Calculated properties

cubic CoSi in P2_13, No. 198, free-standing [110] nanowire (d = 1.35 nm), 84 atoms per unit cell, composition Co42Si42 / DFT-r2SCAN (remark: magnetic here, unlike the bulk, perhaps spuriously) / maximum atomic magnetic moment: 1.51 μ_B / lowest signed atom-resolved magnetic moment (positive along the largest moment): -0.38 μ_B / net total of the atom-resolved magnetic moments (84-atom cell): 22.89 μ_B